Simulation summary

DFT (PBE) gives a (1 0 0) slab of ordered SrHf₀.₅Ti₀.₅O₃ (I4/m, no. 87) (11.2 Å thick layer) an ionization potential of 6.15 eV.